formula & case & functional & remark & Si 2p3/2 core ionization energy (relative to the vacuum level of the surface with no adsorbate, calibrated using one experimental peak) [eV] & Si 2p3/2 relative binding energy (substrate line set to zero) [eV] \\
\hline
bare β-Si$_{3}$N$_{4}$ (0001) surface & surface Si atom (bonded to 4 N; 0.6 Å below the adsorbate-free surface's top heavy atom) beside reacted NF3 (split into N (on N) and 3 × F (on Si)), areal coverage of 0.67 per square nanometer & PBEsol ΔSCF on r2SCAN+rVV10 geometries & its lab check passed, but had no case like this; the surface is metastable, as it has a lower form; other products may be lower & 107.41 & 0.69 \\
Si(100)-(2×1), with one Cl on each dimer atom & surface Si atom (bonded to 3 Si, and to N of the adsorbate; 1.7 Å below the adsorbate-free surface's top heavy atom) beside reacted Al(NMe2)3 (turned into C6H18AlClN3 (with Cl from the slab, on Si)), coverage 0.85 per nm² & PBEsol ΔSCF on r2SCAN+rVV10 geometries & its lab check passed, but had no case like this; other products may be lower; less sure, as electrons probably drifted into a level that the hole pulls down & 105.83 & 0.82 \\